tetragonal LaVO4 in I41/amd, excess electron self-trapped as a small polaron; r2SCAN; trapping energy E_trap: 0.42 eV; energy level below the conduction band minimum: 1.37 eV; energy cost of the lattice distortion: 0.95 eV; activation energy for hopping: 0.25 eV
rhombohedral B4C (01-12) surface in R-3m, B termination above 2 B; r2SCAN; lowest empty surface level below the bottom of the conduction band: 0.16 eV; tensile surface stress τ averaged over in-plane directions: -3.3 N/m
hexagonal ordered W0.875Mo0.125Se2 in P-6m2; r2SCAN+rVV10; calculated bandgap energy: 1.09 eV
hexagonal K3P (10-10) surface in P63/mmc, half a plane of K termination above K2P, from the bulk band edges; r2SCAN+rVV10; ionisation energy: 2.09 eV
orthorhombic VO (010) surface in Pmmn, VO termination above VO; r2SCAN+U; surface formation energy: 1.36 J/m^2
C4H4CaO6 in C2/c, self-trapped electron; r2SCAN+rVV10; trapping energy E_trap: 1.18 eV; energy level below the conduction band minimum: 2.95 eV; energy cost of the lattice distortion: 1.77 eV; activation energy for hopping: 0.56 eV
orthorhombic ordered ZrSe0.5S1.5 (001) surface in Pmn21, Se termination above S, from the bulk band edges; HSE06; E_vac − E_CBM: 5.20 eV
tetragonal CuAlBr4 in P-42c, Al self-interstitial; r2SCAN+rVV10 with HSE06 band edges (remark: further charges may be stable); unpaired electron count at charge +3: 0.00; unpaired electron count at charge +1: 0.00; unpaired electron count at charge 0: 1; unpaired electron count at charge -1: 0.00
antifluorite Rb2O (331) surface in Fm-3m, Rb termination above O; r2SCAN+rVV10; surface formation energy: 0.35 J/m^2
Ba3SrBiO6 in R-3, (10-11) surface, ending in half a plane of Bi over O and BaO, from the bulk band edges; r2SCAN; ionisation energy: 2.93 eV
MnAlSi in I4mm, self-trapped hole; r2SCAN (remark: no self-trapped carrier was found); trapping energy E_trap: 0.00 eV
tetragonal ThNBr in P4/nmm, Br self-interstitial; r2SCAN+rVV10 with HSE06 band edges; zero-phonon line energy E_ZPL for capture of an electron by the defect with charge 0: 2.94 eV; relaxation energy for electron capture in charge state 0: 0.90 eV; mean phonon energy ħω for electron capture at q = 0: 23 meV; classical CC-diagram barrier to nonradiative electron trapping by a defect of charge 0: 1.16 eV; emission peak energy for radiative electron capture in charge state 0: 2.04 eV; emission FWHM at 300 K for electron capture in charge state 0: 0.52 eV
tetragonal Ca2Au3GaAl4 (112) surface in P-4m2, AuAl termination above Ca2AuGaAl2; r2SCAN; outward displacement of the outermost Al atoms relative to the slab centre: -0.16 Å; outward displacement of the outermost Au atoms relative to the slab centre: -0.31 Å
Ni2ZrSb in P63/mmc, (0001) surface, ending in half a plane of Sb over Ni; r2SCAN; outward displacement of the outermost Sb atoms relative to the slab centre: -0.01 Å
orthorhombic CaSe2O5 (011) surface in Pbca, half a plane of O termination above half a plane of O and Se, from the bulk band edges; HSE06; ionisation energy: 7.09 eV
perovskite KNiF3 (110) surface, half a plane of F termination above KNiF, from the bulk band edges; HSE06; E_vac − E_CBM: 2.56 eV
KSb in P21/c, As on Sb's site, site 4e at 0.32 0.6 0.29, in the growth that favours it most; r2SCAN+rVV10 with HSE06 band edges; energy of defect formation with the Fermi level at the gap centre: 0.02 eV
monoclinic Sr3Ga2As4 (110) surface in C2/c, As termination above Ga; r2SCAN+rVV10; calculated energy gap at the surface: 1.07 eV
orthorhombic Ba2YInTe5 (100) surface in Cmc21, half a plane of Ba2YInTe5 termination above Ba2YInTe5, from the bulk band edges; r2SCAN+rVV10; E_vac − E_CBM: 3.72 eV
orthorhombic LiGaSiO4 (010) surface in Pna21, Li (out of LiGa) termination above O, SiO2, O, Ga (out of LiGa) and LiGa; r2SCAN; occupied surface-state energy referenced to the valence band top: 1.14 eV; lowest empty surface level below the bottom of the conduction band: 0.14 eV; tensile surface stress τ averaged over in-plane directions: -0.1 N/m
monoclinic Be2Si2AsP3 in C2, interstitial H atom; r2SCAN with HSE06 band edges; (−1/+1) level relative to the valence band maximum: 1.16 eV; (−1/+1) level's depth below the conduction band minimum: 0.52 eV
rhombohedral CaSn(BO3)2 in R-3, missing O atom; r2SCAN with HSE06 band edges (remark: further charges may be stable); (0/+2) level relative to the valence band maximum: 3.10 eV; (0/+2) level's depth below the conduction band minimum: 2.78 eV
Bi0.25Sb0.75O2 in C2/c, random alloy; r2SCAN; alloy formation energy relative to the end members: 1.7 meV/atom; regular-solution interaction parameter: 0.027 eV per shared site; mass density: 7.33 g/cc; volume in excess of the Vegard's law prediction: 0.3 %
triclinic CaCO3 (001) surface in P-1, O termination above CaC, from the bulk band edges; HSE06; ionisation energy: 7.79 eV
cubic ordered Mg0.75Hg0.25Te in P-43m, missing Te atom; DD-RSH-CAM (remark: further charges may be stable); (0/+2) level relative to the valence band maximum: 1.43 eV; (0/+2) level's depth below the conduction band minimum: 1.08 eV
Y3CuGeS7 in P63, Cu on Y's site; r2SCAN with HSE06 band edges; (−4/−2) level relative to the valence band maximum: 2.75 eV; (−4/−2) level's depth below the conduction band minimum: 0.11 eV
CrB-type YSi (110) surface in Cmcm, Y termination above Si; r2SCAN; surface formation energy: 1.75 J/m^2
tetragonal Sr2GaTaO6 in I4/m, missing Sr atom; r2SCAN with HSE06 band edges (remark: further charges may be stable); zero-phonon line energy E_ZPL for capture of an electron by the defect with charge -1: 4.86 eV; relaxation energy for electron capture in charge state -1: 1.29 eV; mean phonon energy ħω for electron capture at q = -1: 52 meV; Huang–Rhys factor (lower bound) for electron capture in the -1 charge state: 24.6; classical CC-diagram barrier to nonradiative electron trapping by a defect of charge -1: 2.47 eV; emission peak energy for radiative electron capture in charge state -1: 3.57 eV
triclinic Mg2V2O7, interstitial H atom; r2SCAN with HSE06 band edges (remark: further charges may be stable); unpaired electron count at charge +1: 0.00; unpaired electron count at charge 0: 1; unpaired electron count at charge -1: 2
monoclinic GaIrS3 in P21/m; r2SCAN+rVV10; single-layer electron affinity: 4.44 eV; layer thickness between outermost atomic planes: 6.44 Å; interlayer d-spacing of the bulk: 9.13 Å; min. interlayer contact length: 3.56 Å
orthorhombic ordered Ga0.5Al0.5N (110) surface in Pmc21, GaAlN2 termination above GaAlN2, from the bulk band edges; r2SCAN; ionisation energy: 6.14 eV
half-Heusler TiPtGe in F-43m, (111) surface, ending in Ge over Pt, from the bulk band edges; HSE06; E_vac − E_CBM: 3.59 eV